Calculated properties

Task: estimate the LAK on r2SCAN geometries result for an O atom (bonded to 2 In and 2 Zn; 3.58 Å from the defect) at an O vacancy (charge 0; the missing O was bonded to 1 Ga and 2 Zn; nearest metals Ga at 1.4 Å, Zn at 1.8 Å, Zn at 1.9 Å, Ga at 2.9 Å and Ga at 3.0 Å) in amorphous InGaZnO₄ quenched at 3 K/ps (remark: such values missed their lab check; a learned potential made the glass).
Answer: ¹⁷O quadrupole coupling C_Q (eQV_zz/h) -1.89 MHz